Simulation summary

crystal & symmetry & system & theory & calculated band-gap energy [eV] \\
\hline
InBi$_2$SbTe$_6$ (010) & Imm2, No. 44 & 6.3 Å slab & BEEF-vdW & 0.0 \\